DFT results

orthorhombic LiIrIn₂ (Cmcm, orthorhombic) was studied in r²SCAN, where its D_calc equals 8.93 g/cm³, its ΔE vs. competing phases equals 145 meV per atom, its crystal binding energy relative to isolated atoms equals 3.63 eV per atom and its density of states at the Fermi level equals 0.33 per eV per atom.